First-principles data

Bi1 Ga1 Ge2(110) surface (I4̄2d), thickness t = 4.2 Å
functional: HSE
density of states within about 0.2 eV of the Fermi level: 0.219 states/eV per atom

Sc2 Sn1 Zn2(100) surface (P4/mbm), thickness t = 6.8 Å
functional: GGA-PBEsol
surface energy: 1.32 J/m2

As3 In5 P2 (I4̄m2)
functional: r²SCAN
volume: 27.4 Å³/atom

S1 Te3 W2 (Pmn2₁), substitutional chlorine on the sulfur site (Cl_S), 1/4 substitution
functional: r²SCAN+rVV10
substitution energy: 1.43 eV

Zr3C2 (Immm)
functional: r²SCAN
bulk modulus: 165 GPa

Cd2SSe (Pmm2)
functional: evGW0@r²SCAN
theoretical widest gap near the Fermi level: 1.463 eV
theoretical gap between filled and empty levels: 1.463 eV

Mn7 Nb6(101̄1) surface (R3̄m), thickness t = 8.2 Å
functional: BEEF-vdW
density of states within about 0.2 eV of the Fermi level: 1.305 states/eV per atom
spin polarisation near the Fermi level: 5.42 %
largest spin moment on one atom: 3.305 μB

Cu1 Ga1 O4 Si1 (I2₁2₁2₁), neutral fluorine interstitial (Fᵢ), relative to the pure elements, supercell of 28 atoms
functional: SevenNet-0 (machine-learned potential)
remark: doubtful: it relaxed to a cell whose proportions differ from the given one's by over 8%
formation energy: -2.31 eV

HgZn3S2Se2 (P3m1)
functional: r²SCAN
lattice constant a: 3.978 Å
lattice constant c: 26.43 Å

Mo1 O8 V1 W2(010) surface (Cmmm), thickness t = 6.8 Å
functional: r²SCAN
remark: doubtful
work function: 5.57 eV

Sc4 Ti2 Zn7 (R3m)
functional: PBEsol+DMFT
largest lasting moment of a d shell in the paramagnet: 1.222 μB
largest instantaneous moment of a d shell: 2.033 μB

Br1 Po1 Rh1 (C2/m), freestanding sheet, number of layers: 2
functional: HSE06+D3
theoretical smallest direct gap: 1.857 eV